Simulation summary

gas-phase dissociative electron attachment e⁻ + Mg(NH2)(NHtBu) → Mg(NHtBu)⁻ + NH2 by ωB97M-V//ωB97X-D3(BJ) (remark: not checked against measurements) => thermochemical threshold energy at 0 K 2.55 eV
amorphous InGaZnO4, Ga atom (bonded to 4 O; 3.67 Å from the defect) at an O vacancy with one H 2.2 Å away (charge -1; as H on metal; the missing O was bonded to 1 In, 1 Ga and 1 Zn; the metals nearest to the vacant site are In at 1.6 Å, Ga at 1.7 Å, Zn at 2.5 Å, Zn at 2.7 Å and Ga at 3.7 Å) by DFT-r2SCAN (remark: not checked against measurements; a learned potential made the glass; metals trap two of the electrons, and in HSE06 such forms are almost never as stable as charge +1; without the cell's charged background, about 0.2 eV higher per unit of positive charge; with the core hole its sign may differ) => initial-state Ga 1s binding-energy shift (relative to its element's mean in the defect-free film) -0.46 eV, initial-state Ga 1s binding-energy shift (relative to the same atom without the defect) 0.01 eV